Simulation summary

According to r²SCAN and r²SCAN+rVV10, gallaborane (C2/c) has an ε∞ of 2.94, a refractive index n of 1.72, a n_max − n_min of 0.136, a normal-incidence reflectance below the band gap of 0.069, an αe of 7.32 Å³ per formula unit and a highest LO frequency of the IR-active modes of 2531 cm^-1.
At the HSE06 level, CoPd2F9 (C2) shows an ε∞ of 9.55, a refractive index n of 3.09, a n_max − n_min of 2.181, a normal-incidence reflectance below the band gap of 0.261 and an αe of 26.5 Å³ per formula unit.